Calculated properties

## ReNi2Si in #225
optB86b-vdW results
remark: doubtful
highest spin moment of any atom: 0.304 μB

## La2FeAlO6 in #123, at 5 GPa
PBEsol results
remark: doubtful
highest spin moment of any atom: 2.141 μB

## Mg2Gd3Tl2 in P63/mmc
PBE+U results
highest spin moment of any atom: 7.040 μB

## FeNi7Ge4O16 in #2
r2SCAN results
highest spin moment of any atom: 3.630 μB